DFT results

With r2SCAN, we obtain for a Ga4Eu(112) slab in I4/mmm a surface energy per unit area of 0.69 J m⁻².